RbBi2IF6 in C2 was studied in r2SCAN+rVV10, where its density equals 6.59 g/cm³, its energy above competing phases equals 30 meV/atom and its cohesive energy equals 3.73 eV/atom.

Within r2SCAN meta-GGA, Er2O2Se (erbium oxyselenide) in P-3m1 is found to have a density of 8.88 g/cm³ and an energy above competing phases of -85 meV/atom.

Sr2MnVO6 in Fm-3m was studied in r2SCAN meta-GGA, where its density equals 5.67 g/cm³, its energy above competing phases equals 62 meV/atom, its cohesive energy equals 5.68 eV/atom and its states at Fermi level equals 0.21 per eV per atom.

Within r2SCAN+rVV10, Ag2Hg(CN)4 in P1 is found to have a density of 4.64 g/cm³ and a cohesive energy of 4.62 eV/atom.

FeGa2O4 in P21/m was studied in r2SCAN+U, where its density equals 4.68 g/cm³ and its energy above competing phases equals 67 meV/atom.

SrFe2O4 in Cm was studied in r2SCAN meta-GGA, where its density equals 4.32 g/cm³, its energy above competing phases equals 5 meV/atom and its cohesive energy equals 5.36 eV/atom.

Within r2SCAN meta-GGA, Ti2Ta5B4N5 in P-6m2 is found to have a density of 11.78 g/cm³, an energy above competing phases of 144 meV/atom, a cohesive energy of 7.30 eV/atom and a states at Fermi level of 0.37 per eV per atom.

Within r2SCAN meta-GGA, LiBaSb in P63/mmc is found to have a density of 4.58 g/cm³, an energy above competing phases of -67 meV/atom and a cohesive energy of 3.20 eV/atom.